| formula | case | method | remark | bond dissociation enthalpy at 298 K [kJ/mol] | Gibbs energy of reaction at 298 K and 1 bar [kJ/mol] | Gibbs energy of reaction at 500 K and 1 bar [kJ/mol] | Gibbs energy of reaction at 700 K and 1 bar [kJ/mol] |
|---|---|---|---|---|---|---|---|
| gas-phase reaction Ca(dmamp)2 → Ca(dmamp) + dmamp | dmamp: 1-dimethylamino-2-methyl-2-propoxo | ωB97M-V//PBE0-D3(BJ) | not checked against measurements | 464.3 | 404 | 360 | 316 |
| the gas-phase reaction Pd(PF3)3 → Pd(PF3)2 + PF3 | - | ωB97M-V//PBE0-D3(BJ) | not checked against measurements | 91.6 | 48 | 15 | -17 |